First-principles data

ωB97M-V/C-PCM//B3LYP-D4 gives the aqueous cleavage of the Si-N bond of SiF2-NH in the ring SiF2NH(SiH2NH)2 (a cluster model of silicon nitride) by water (extra explicit H2O: 3, medium: pure water, mechanism: associative) (remark: this method missed its lab check; ωB97M-V's Si-N barriers are far below those from measured etch rates) an effective activation Gibbs energy at 25 °C (maximum rise above the lowest preceding minimum, reactants included) of 64.3 kJ/mol and a base-10 logarithm of the per-bond Eyring rate (s⁻¹) in neat water at 25 °C of 1.5.
ωB97M-V/SMD//B3LYP-D4 gives the oxidation of the SiGe model compound GeH(SiH$_{3}$)(OH)–H at the Ge–H bond with HO$_{2}$⁻ in aqueous solution (+3 explicit H2O, 1 M etchant, 1-step oxidation, alternative to the lowest route found) (remark: this method missed its lab check; probably too high, as this functional overestimates saddles with a long O-O bond; ωB97M-V's barriers for Ge and SiGe are far above those from measured etch rates) an effective activation Gibbs energy at 25 °C (maximum rise above the lowest preceding minimum, reactants included) of 132.0 kJ/mol.
PBE0-D3(BJ)/SMD//B3LYP-D4 predicts that the aqueous Si-N bond-breaking etch reaction between two HF molecules and the Si(NH$_{2}$)$_{3}$-N(SiH$_{3}$)$_{2}$ cluster model of SiN_x (3 additional explicit water molecules, 1 M preassociated etchant, alternative associative pathway, not the lowest path found) (remark: this method missed its lab check; ωB97M-V's Si-N barriers are far below those from measured etch rates) has an effective activation Gibbs energy at 25 °C (maximum rise above the lowest preceding minimum, reactants included) of 91.0 kJ/mol.
LC-ωPBE-D3(BJ)/SMD//B3LYP-D4 gives Si-O cleavage by aqueous HO$_{2}$⁻ (O-O bond preserved) in a Si(OH)$_{2}$F-OSiH$_{3}$ cluster representing SiO$_{2}$ (3 added explicit waters, c(etchant) = 1 mol/L, along the associative path) (remark: this method missed its lab check) an effective activation Gibbs energy at 25 °C (maximum rise above the lowest preceding minimum, reactants included) of 68.6 kJ/mol and a lg(k/s⁻¹) per bond from Eyring theory at 25 °C and c(etchant) = 1 mol/L of 0.8.
ωB97M-V/C-PCM//B3LYP-D4 gives the cleavage of the Si–N bond of the silicon nitride cluster model Si(NHSiH$_{3}$)$_{2}$(OH)-NHSiH$_{3}$ by HF in aqueous solution (3 added explicit waters, c(etchant) = 1 mol/L, along the associative path) (remark: this method missed its lab check; ωB97M-V's Si-N barriers are far below those from measured etch rates) an effective activation Gibbs energy at 25 °C (maximum rise above the lowest preceding minimum, reactants included) of 55.2 kJ/mol and a lg(k/s⁻¹) per bond from Eyring theory at 25 °C and c(etchant) = 1 mol/L of 3.1.
ωB97M-V/C-PCM//B3LYP-D4 gives Si-F scission by OH⁻ (aq., Si(SiH$_{3}$)$_{3}$-F cluster for post-halogen-etch Si) (no further explicit waters, etchant at 1 mol/L, associative path) (remark: this method missed its lab check; with so few waters the separated reactants lie too high, so the etchant seems too reactive) an effective activation Gibbs energy at 25 °C (maximum rise above the lowest preceding minimum, reactants included) of 31.7 kJ/mol and a lg(k/s⁻¹) per bond from Eyring theory at 25 °C and c(etchant) = 1 mol/L of 7.2.
DLPNO-CCSD(T)/CBS//B3LYP-D4 plus ωB97M-V/SMD solvation gives Si–O bond cleavage in SiF$_{3}$-OSiH$_{3}$ (a cluster model of SiO$_{2}$) by HF together with H$_{3}$O⁺ in aqueous solution (3 additional explicit water molecules, 1 M preassociated etchant, alternative associative pathway, not the lowest path found) (remark: this method missed its lab check) an effective activation Gibbs energy at 25 °C (maximum rise above the lowest preceding minimum, reactants included) of 47.0 kJ/mol.
PBE0-D3(BJ)/SMD//B3LYP-D4 gives HF-mediated Si–Ge bond scission in the SiGe model cluster SiH(GeH$_{3}$)$_{2}$-GeH$_{3}$ in water (microsolvated by 3 extra waters, 1 mol/L etchant, direct reaction without forming an adduct, not the most favorable path found) (remark: this method missed its lab check; ωB97M-V's barriers for Ge and SiGe are far above those from measured etch rates) an effective activation Gibbs energy at 25 °C (maximum rise above the lowest preceding minimum, reactants included) of 121.7 kJ/mol.
ωB97M-V/C-PCM//B3LYP-D4 gives aqueous hydrolysis of the Si–O bond in the Sn silicate model cluster Si(OH)$_{3}$-OSn(OH)$_{3}$ with the assistance of H$_{3}$PO$_{4}$ (3 added explicit waters, c(etchant) = 1 mol/L, along the associative path) (remark: this method missed its lab check; the metal has fewer neighbors than in many solids, so may react far more easily than its film; the metal may hold too few waters; forms with a further bridge, which can be much lower, were left out) an effective activation Gibbs energy at 25 °C (maximum rise above the lowest preceding minimum, reactants included) of 68.2 kJ/mol and a lg(k/s⁻¹) per bond from Eyring theory at 25 °C and c(etchant) = 1 mol/L of 0.9.
r²SCAN-D4/SMD//B3LYP-D4 gives hydrolytic Si–N scission mediated by aqueous NH$_{3}$ in a Si(NH$_{2}$)$_{3}$-N(SiH$_{3}$)$_{2}$ cluster representing silicon nitride (3 added explicit waters, c(etchant) = 1 mol/L, along the associative path) (remark: this method missed its lab check; ωB97M-V's Si-N barriers are far below those from measured etch rates) an effective activation Gibbs energy at 25 °C (maximum rise above the lowest preceding minimum, reactants included) of 58.8 kJ/mol and a lg(k/s⁻¹) per bond from Eyring theory at 25 °C and c(etchant) = 1 mol/L of 2.5.
PBE0-D3(BJ)/SMD//B3LYP-D4 gives the aqueous oxidation of the Si-Si bond of Si(OH)3-SiH3 (a cluster model of silicon) by Cl2 (3 further explicit waters, etchant at 1 mol/L, one-step oxidation) (remark: this method missed its lab check) an effective activation Gibbs energy at 25 °C (maximum rise above the lowest preceding minimum, reactants included) of 59.5 kJ/mol and a lg(k/s⁻¹) per bond from Eyring theory at 25 °C and c(etchant) = 1 mol/L of 2.4.
ωB97M-V/SMD//B3LYP-D4 gives Si(GeH$_{3}$)$_{2}$F-H + HF$_{2}$⁻ (aqueous Si-H cleavage, SiGe cluster model) (3 added explicit waters, c(etchant) = 1 mol/L, along the associative path) (remark: this method missed its lab check; B3LYP-D4 and ωB97M-V disagree, so the saddle may be misplaced) an effective activation Gibbs energy at 25 °C (maximum rise above the lowest preceding minimum, reactants included) of 58.9 kJ/mol, a lg(k/s⁻¹) per bond from Eyring theory at 25 °C and c(etchant) = 1 mol/L of 2.5 and a base-10 logarithm of the second-order rate constant per bond in L/(mol·s) from the Eyring equation at 25 °C and infinite dilution of 2.5.
LC-ωPBE-D3(BJ)/SMD//B3LYP-D4 predicts that NH$_{3}$-mediated Si–O bond scission in the SiO$_{2}$ model cluster Si(OH)$_{2}$F-OSi(OH)$_{3}$ in water (3 extra explicit H2O, [etchant] = 1 M, associative alternative to the lowest pathway found) (remark: this method missed its lab check) has an effective activation Gibbs energy at 25 °C (maximum rise above the lowest preceding minimum, reactants included) of 103.4 kJ/mol.
r²SCAN-D4/SMD//B3LYP-D4 predicts that the aqueous cleavage of the Si-O bond of Si(OH)2-O in the ring Si(OH)2O(SiH2O)3 (a cluster model of SiO2) by F⁻ (3 further explicit waters, etchant at 1 mol/L, associative path) (remark: this method missed its lab check) has an effective activation Gibbs energy at 25 °C (maximum rise above the lowest preceding minimum, reactants included) of 49.8 kJ/mol and a lg(k/s⁻¹) per bond from Eyring theory at 25 °C and c(etchant) = 1 mol/L of 4.1.
DLPNO-CCSD(T)/CBS//B3LYP-D4 plus ωB97M-V/SMD solvation gives hydrolytic Si–N scission mediated by aqueous HF in a Si(NH$_{2}$)$_{3}$-NH$_{2}$ cluster representing silicon nitride (3 added explicit waters, c(etchant) = 1 mol/L, along the associative path) (remark: this method missed its lab check; ωB97M-V's Si-N barriers are far below those from measured etch rates) an overall free-energy barrier ΔG‡ (25 °C, largest climb from the reactants or any earlier minimum, even an off-pathway one) of 69.7 kJ/mol and a lg(k/s⁻¹) per bond from Eyring theory at 25 °C and c(etchant) = 1 mol/L of 0.6.
r²SCAN-D4/SMD//B3LYP-D4 predicts that the aqueous cleavage of the Si-O bond of Si(OSi(OH)3)(OH)2-OSi(OH)3 (a cluster model of SiO2) by H3PO4 (3 further explicit waters, etchant at 1 mol/L, associative path) (remark: this method missed its lab check) has an effective activation Gibbs energy at 25 °C (maximum rise above the lowest preceding minimum, reactants included) of 57.7 kJ/mol and a lg(k/s⁻¹) per bond from Eyring theory at 25 °C and c(etchant) = 1 mol/L of 2.7.
DLPNO-CCSD(T)/CBS//B3LYP-D4 plus ωB97M-V/SMD solvation predicts that silicon–chlorine bond cleavage in SiCl(OH)$_{2}$-Cl by HF under aqueous conditions (microsolvated by 3 extra waters, 1 mol/L etchant, direct reaction without forming an adduct, not the most favorable path found) (remark: this method missed its lab check) has an effective activation Gibbs energy at 25 °C (maximum rise above the lowest preceding minimum, reactants included) of 58.9 kJ/mol.
ωB97M-V/SMD//B3LYP-D4 predicts that the aqueous cleavage of the Si-O bond of Si(OH)2-O in the ring Si(OH)2O(SiH2O) (a cluster model of strained SiO2) by OH⁻ (3 further explicit waters, etchant at 1 mol/L, associative path) (remark: this method missed its lab check) has an effective activation Gibbs energy at 25 °C (maximum rise above the lowest preceding minimum, reactants included) of 40.8 kJ/mol and a lg(k/s⁻¹) per bond from Eyring theory at 25 °C and c(etchant) = 1 mol/L of 5.7.
ωB97M-V/SMD//B3LYP-D4 predicts that the aqueous cleavage of the Si-Si bond of SiH(OH)-SiH2 in the ring SiH(OH)(SiH2)3 (a cluster model of amorphous silicon) by F⁻ (3 added explicit waters, c(etchant) = 1 mol/L, along the associative path) (remark: this method missed its lab check) has an effective activation Gibbs energy at 25 °C (maximum rise above the lowest preceding minimum, reactants included) of 34.3 kJ/mol, a lg(k/s⁻¹) per bond from Eyring theory at 25 °C and c(etchant) = 1 mol/L of 6.8 and a base-10 logarithm of the second-order rate constant per bond in L/(mol·s) from the Eyring equation at 25 °C and infinite dilution of 6.8.
ωB97M-V/SMD//B3LYP-D4 gives Si–Si bond breaking by F⁻ attack on Si(OH)$_{3}$-SiH$_{3}$ in water (cluster model for Si) (1 further explicit water, etchant at 1 mol/L, associative path) (remark: this method missed its lab check; with so few waters the separated reactants lie too high, so the etchant seems too reactive) an effective activation Gibbs energy at 25 °C (maximum rise above the lowest preceding minimum, reactants included) of 15.8 kJ/mol and a lg(k/s⁻¹) per bond from Eyring theory at 25 °C and c(etchant) = 1 mol/L of 10.0.
ωB97M-V/SMD//B3LYP-D4 predicts that the cleavage of the B–O bond in the [BF(OH)$_{2}$-OH]⁻ anion by aqueous HF (microsolvated by 3 extra waters, 1 mol/L etchant, direct reaction without forming an adduct, not the most favorable path found) (remark: this method missed its lab check) has an effective activation Gibbs energy at 25 °C (maximum rise above the lowest preceding minimum, reactants included) of 64.4 kJ/mol.
LC-ωPBE-D3(BJ)/SMD//B3LYP-D4 predicts that OH⁻-mediated Si–N bond breaking in the SiF3-NHSi(OH)3 cluster model of silicon nitride in water (explicit solvation by 3 further H2O, 1 mol dm⁻³ etchant, by an associative mechanism) (remark: this method missed its lab check; ωB97M-V's Si-N barriers are far below those from measured etch rates) has an effective activation Gibbs energy at 25 °C (maximum rise above the lowest preceding minimum, reactants included) of 61.3 kJ/mol and a lg(k/s⁻¹) per bond from Eyring theory at 25 °C and c(etchant) = 1 mol/L of 2.1.
r²SCAN-D4/SMD//B3LYP-D4 gives the aqueous cleavage of the Ge-H bond of Ge(GeH3)3-H (a cluster model of germanium) by OH⁻ (3 further explicit waters, etchant at 1 mol/L, an alternative to the lowest path found, direct path with no adduct) (remark: this method missed its lab check; ωB97M-V's barriers for Ge and SiGe are far above those from measured etch rates) an effective activation Gibbs energy at 25 °C (maximum rise above the lowest preceding minimum, reactants included) of 118.6 kJ/mol.
PBE0-D3(BJ)/SMD//B3LYP-D4 gives the aqueous oxidation of the Ge-H bond of GeH(GeH3)2-H (a cluster model of germanium) by H2O2 (6 further explicit waters, etchant at 1 mol/L, one-step oxidation) (remark: this method missed its lab check; B3LYP-D4 and ωB97M-V disagree, so the saddle may be misplaced; ωB97M-V's barriers for Ge and SiGe are far above those from measured etch rates) an effective activation Gibbs energy at 25 °C (maximum rise above the lowest preceding minimum, reactants included) of 127.3 kJ/mol and a lg(k/s⁻¹) per bond from Eyring theory at 25 °C and c(etchant) = 1 mol/L of -9.5.
ωB97M-V/C-PCM//B3LYP-D4 gives HF-induced Si–C bond scission in Si(OH)$_{3}$–CH$_{3}$ (low-k OSG cluster model) in water (3 added explicit waters, c(etchant) = 1 mol/L, along the associative path) (remark: this method missed its lab check) an effective activation Gibbs energy at 25 °C (maximum rise above the lowest preceding minimum, reactants included) of 165.1 kJ/mol and a lg(k/s⁻¹) per bond from Eyring theory at 25 °C and c(etchant) = 1 mol/L of -16.1.
ωB97M-V/SMD//B3LYP-D4 gives Si–N bond cleavage by HF together with H$_{3}$O⁺ in the silicon nitride cluster model Si(NHSiH$_{3}$)(NH$_{2}$)$_{2}$-NH$_{2}$ in aqueous solution (3 additional explicit water molecules, 1 M preassociated etchant, alternative associative pathway, not the lowest path found) (remark: this method missed its lab check; ωB97M-V's Si-N barriers are far below those from measured etch rates) an effective activation Gibbs energy at 25 °C (maximum rise above the lowest preceding minimum, reactants included) of 31.0 kJ/mol.
DLPNO-CCSD(T)/CBS//B3LYP-D4 plus ωB97M-V/SMD solvation predicts that HF-mediated Al–N bond scission in the AlN model cluster Al(OH)$_{2}$(H$_{2}$O)-NHAl(OH)$_{2}$(H$_{2}$O) in water (3 extra explicit H2O, [etchant] = 1 M, incoming ligand coordinates to the metal first) (remark: this method missed its lab check; the metal has fewer neighbors than in many solids, so may react far more easily than its film; the metal may hold too few waters; ωB97M-V's barriers on metals are below measured ones; forms with a further bridge, which can be much lower, were left out) has an effective activation Gibbs energy at 25 °C (maximum rise above the lowest preceding minimum, reactants included) of 47.0 kJ/mol and a lg(k/s⁻¹) per bond from Eyring theory at 25 °C and c(etchant) = 1 mol/L of 4.6.
ωB97M-V/C-PCM//B3LYP-D4 predicts that the aqueous cleavage of the Si-N bond of Si(NHSiH3)(OH)2-NHSiH3 (a cluster model of silicon nitride) by acid hydrolysis with H3O⁺ (3 further explicit waters, etchant at 1 mol/L, associative path) (remark: this method missed its lab check; ωB97M-V's Si-N barriers are far below those from measured etch rates) has an effective activation Gibbs energy at 25 °C (maximum rise above the lowest preceding minimum, reactants included) of 47.9 kJ/mol and a lg(k/s⁻¹) per bond from Eyring theory at 25 °C and c(etchant) = 1 mol/L of 4.4.
r²SCAN-D4/SMD//B3LYP-D4 gives the aqueous cleavage of the Ga-N bond of [Ga(OH)3-NH2]⁻ (a cluster model of GaN in an alkali) by H3PO4 (3 further explicit waters, etchant at 1 mol/L, a path on which the metal first binds the new group) (remark: this method missed its lab check; the metal has fewer neighbors than in many solids, so may react far more easily than its film; the metal may hold too few waters; ωB97M-V's barriers on metals are below measured ones) an effective activation Gibbs energy at 25 °C (maximum rise above the lowest preceding minimum, reactants included) of 32.4 kJ/mol and a lg(k/s⁻¹) per bond from Eyring theory at 25 °C and c(etchant) = 1 mol/L of 7.1.
ωB97M-V/SMD//B3LYP-D4 predicts that the aqueous cleavage of the Si-Si bond of Si(OSiH3)3-SiH3 (a cluster model of silicon under its native oxide) by F⁻ (3 added explicit waters, c(etchant) = 1 mol/L, along the associative path) (remark: this method missed its lab check) has an effective activation Gibbs energy at 25 °C (maximum rise above the lowest preceding minimum, reactants included) of 64.8 kJ/mol, a lg(k/s⁻¹) per bond from Eyring theory at 25 °C and c(etchant) = 1 mol/L of 1.4 and a base-10 logarithm of the second-order rate constant per bond in L/(mol·s) from the Eyring equation at 25 °C and infinite dilution of 1.4.
ωB97M-V/SMD//B3LYP-D4 predicts that the aqueous cleavage of the Si-N bond of Si(NH2)2-NH in the ring Si(NH2)2NH(SiH2NH) (a cluster model of silicon nitride) by OH⁻ (3 further explicit waters, etchant at 1 mol/L, associative path) (remark: this method missed its lab check; ωB97M-V's Si-N barriers are far below those from measured etch rates) has an effective activation Gibbs energy at 25 °C (maximum rise above the lowest preceding minimum, reactants included) of 55.1 kJ/mol, a lg(k/s⁻¹) per bond from Eyring theory at 25 °C and c(etchant) = 1 mol/L of 3.1 and a base-10 logarithm of the second-order rate constant per bond in L/(mol·s) from the Eyring equation at 25 °C and infinite dilution of 3.1.
LC-ωPBE-D3(BJ)/SMD//B3LYP-D4 predicts that the aqueous cleavage of the Sn-O bond of Sn(OH)3-OSn(OH)3 (a cluster model of SnO2) by NH3 (3 further explicit waters, etchant at 1 mol/L, a path on which the metal first binds the new group) (remark: this method missed its lab check; the metal has fewer neighbors than in many solids, so may react far more easily than its film; the metal may hold too few waters; ωB97M-V's barriers on metals are below measured ones; forms with a further bridge, which can be much lower, were left out) has an effective activation Gibbs energy at 25 °C (maximum rise above the lowest preceding minimum, reactants included) of 56.7 kJ/mol and a lg(k/s⁻¹) per bond from Eyring theory at 25 °C and c(etchant) = 1 mol/L of 2.9.